{"formula": "BiSO3F", "sg": "#11", "xc": "SevenNet-l3i5 (machine-learned potential)", "heat of formation [eV per atom]": -1.51}
{"formula": "Sc2SbTe", "sg": "R-3m", "xc": "hybrid DFT (HSE06)", "remark": "doubtful: it includes the strain energy of another functional's geometry", "heat of formation [eV per atom]": -1.23}
{"formula": "BiIn2Zr12Sb", "sg": "#202", "xc": "PET-OMAD-S (machine-learned potential)", "heat of formation [eV per atom]": -0.34}
{"formula": "TeSe2O6", "sg": "P21/c", "xc": "DFT-PBEsol", "heat of formation [eV per atom]": -0.86}
{"formula": "NaMgCuF6", "sg": "P312", "xc": "SevenNet-l3i5 (machine-learned potential)", "heat of formation [eV per atom]": -2.46}
{"formula": "BaSF", "sg": "#12", "xc": "DFT-PBEsol", "heat of formation [eV per atom]": -2.71}
{"formula": "Ni6TiGe6", "sg": "#191", "xc": "MACE-MPA-0 (machine-learned potential)", "heat of formation [eV per atom]": -0.34}
{"formula": "La6SbBi5", "sg": "#12", "xc": "DFT (r2SCAN)", "remark": "doubtful: it includes the strain energy of another functional's geometry", "heat of formation [eV per atom]": -1.35}
{"formula": "Al16Rh7Ti6", "sg": "#225", "xc": "BEEF-vdW", "heat of formation [eV per atom]": -0.73}
{"formula": "AlAu3Pd", "sg": "#12", "xc": "DFT-PBEsol", "heat of formation [eV per atom]": -0.33}
{"formula": "BiGa3Sb2Se6Te3", "sg": "#157", "xc": "r²SCAN-L", "remark": "doubtful: it includes the strain energy of another functional's geometry", "heat of formation [eV per atom]": -0.30}
{"formula": "Zn4HgS2Te3", "sg": "#160", "xc": "DFT (r2SCAN)", "heat of formation [eV per atom]": -0.55}
{"formula": "Zn3La2Ba", "sg": "#123", "xc": "DFT (r2SCAN)", "heat of formation [eV per atom]": -0.27}
{"formula": "Ag4Pd3", "sg": "#71", "xc": "hybrid DFT (HSE06)", "remark": "doubtful: it includes the strain energy of another functional's geometry", "heat of formation [eV per atom]": -0.12}
{"formula": "Sc4Sb4Se3S", "sg": "I4mm", "xc": "PET-OMAD-S (machine-learned potential)", "heat of formation [eV per atom]": -1.09}
{"formula": "Hf3Ti3CuTe2", "sg": "P-62m", "xc": "PET-OMAD-S (machine-learned potential)", "heat of formation [eV per atom]": -0.38}